Simulation summary

DFT (PBEsol) gives Br1 Cd1 Cs1 I2 in #47 an average volume per atom of 37.7 Å³ per atom. r2SCAN meta-GGA gives MoRu in Amm2 (remark: doubtful: it includes the strain energy of another functional's geometry) a formation enthalpy of 0.20 eV per atom. r2SCAN meta-GGA gives O5 Sn1 W1 in #38 a calculated minimum vertical band gap of 0.743 eV. DFT (PBEsol) predicts that Bi2 O6 Pb1 Sn1 in #25 has a unit-cell edge length a of 3.755 Å, a b of 7.665 Å, a c-axis lattice parameter of 5.801 Å, a density ρ of 8.352 g/cc and a nearest-neighbor distance averaged over all atoms of 2.140 Å. rVV10 gives ordered W0.5Mo0.5Se2 in #164 an average volume per atom of 21.4 Å³ per atom. HSE06@PBE predicts that ordered Ge0.5Si2.5N4 in #166 (at 6 GPa) has a calculated minimum vertical band gap of 3.808 eV. DFT (PBEsol) predicts that Ge1 Ti1 in #194 (started as NiAs type) has a formation enthalpy of -0.46 eV per atom. HSE06 hybrid DFT gives Be1 Li1 P1 in #129 (+1.5% biaxial strain in the (001) plane, other dimensions held) a calculated minimum vertical band gap of 2.299 eV.